Simulation summary

| Crystal | Space group | Functional | ΔEf [eV/atom] |
|---|---|---|---|
| AuBe5-type HfNi₅ | - | OFR2 | -0.3 |
| Cs₄Ni₃F₁₀ (cesium nickel fluoride) | Cmce | r²SCAN+U | -2.7 |